Calculations on the etch reaction GaF3(s) + 2 H2(g) → GaH2F(g) + 2 HF(g) of bulk GaF3 [R-3c] with rev-vdW-DF2//r2SCAN+rVV10 (remark: only r2SCAN+rVV10 has a lab check's verdict) yield a ΔE_rxn per atom removed (overall reaction) of 3.16 eV.